trigonal ZrMoSe3Te (space group P3m1, trigonal) (-0.5% biaxial strain in the (0001) plane) was studied in rVV10, where its volume per atom equals 24 Å^3/atom.
periclase (magnesia) was studied in PBEsol, where its lattice parameter a equals 4.210 Å, its ρ_calc equals 3.588 g/cm3 and its mean NN distance equals 2.105 Å. Experimentally, it has a = 4.212 Å (powder, 298 K, fine-grained sample, X-ray camera) and a density of 3.58 g/cm³ (magnesia).
orthorhombic LiMgInO3 (space group Imm2, orthorhombic) was studied in LDA (VWN), where its computed smallest direct gap equals 2.815 eV.
triclinic AlIn3N2PAs (space group P1, triclinic) (-2% uniaxial strain along [001]) was studied in PET-MAD-S 1.6 (machine-learned potential) (remark: without LO-TO splitting), where its ω_max(Γ) equals 649 cm⁻¹.
Within HISS, rhombohedral Cu2Si (space group R-3m, rhombohedral) is found to have a volume per atom of 13 Å^3/atom.
Within MACE-MPA-0 (machine-learned potential), orthorhombic NiGe (space group Pnma) (+1.6% biaxial strain in the (010) plane) is found to have a wavenumber of the lowest-lying optical phonon at the Brillouin zone centre (negative if imaginary) of 98.75 cm⁻¹.
Within SevenNet-0 (machine-learned potential), LaNiCuGa (space group R3m) is found to have a wavenumber of the lowest-lying optical phonon at the Brillouin zone centre (negative if imaginary) of 69.90 cm⁻¹.
Within r2SCAN+rVV10, cubic BaSrAuBi (space group F-43m, cubic) is found to have an E_form of -1.0 eV/atom.
Within optB88-vdW, trigonal Ga3Al3TeSe2S3 (space group P31m, trigonal) is found to have a volume per atom of 25 Å^3/atom.
Within PBEsol, rhombohedral Sr2CuZn (space group R3m, rhombohedral) is found to have an E_form of -0.1 eV/atom.
Within LDA, AlNbO4 (space group P2/c) is found to have an average electron effective mass of 1.36 m_e.
Within N12-SX, MoMn2Si (space group Fm-3m) is found to have a computed Eg of 0.0 eV.